- 4H-silicon carbide, ($\mathrm{Sc_{Si}}$ + $\mathrm{C_{Si}}$) complex, 4H phase, q = -1, Si lattice site with 4 Si–C distances of 1.88–1.89 Å: DFT (r2SCAN) (remark: such values missed their lab check) C 1s binding energy shift relative to defect-free bulk in the initial-state approximation (single atom 1.1 Å from the defect centre) -0.66 eV, C 1s binding energy shift relative to defect-free bulk in the initial-state approximation (single atom 1.5 Å from the defect centre) 3.12 eV, initial-state C 1s core-level binding-energy shift relative to the perfect crystal, averaged over 2 atoms 2.3 Å from the defect center 0.45 eV, initial-state Si 2p core-level binding-energy shift relative to the perfect crystal, averaged over 2 atoms 2.6 Å from the defect center -0.44 eV, C 1s binding energy shift relative to defect-free bulk in the initial-state approximation (single atom 2.6 Å from the defect centre) -1.25 eV, C 1s binding energy shift relative to defect-free bulk in the initial-state approximation (single atom 2.7 Å from the defect centre) -1.36 eV